Computed values

SnPb3S3Se (Pmmm) was studied in WC (remark: doubtful: it includes the strain energy of another functional's geometry), where its energy of mixing from Pb4S3Se and Sn4S3Se in the Pmmm structure equals 4.270 meV/atom.